{"formula": "Si-site N complexed with H in the vicinity of the Si(001)–Si4O5N2 interface", "case": "Si side of interface 1, d = 3.9 Å", "xc": "r2SCAN meta-GGA", "remark": "one site in one model; shallow levels aren't counted", "Fermi-level-independent charge state within the band gap of Si [e]": 0.00}